DFT results

nickel monoaluminide (NiAl) (space group Pm-3m, cubic), freestanding (110) thin film (t = 3.04 nm), 15 atomic planes, ordered array of 8.6 N adatoms per nm² on the upper surface, at 300 K, current flow in the [1-10] direction by r2SCAN meta-GGA (remark: not checked against measurements; the adsorbed layer is unstable against desorbing as molecules) => ballistic conductance per width G/W at -0.2 eV relative to the Fermi level 23.4 G₀/nm, ballistic conductance per width G/W at -0.1 eV relative to the Fermi level 24.1 G₀/nm, ballistic conductance per width G/W at +0.1 eV relative to the Fermi level 24.6 G₀/nm, ballistic conductance per width G/W at +0.2 eV relative to the Fermi level 24.5 G₀/nm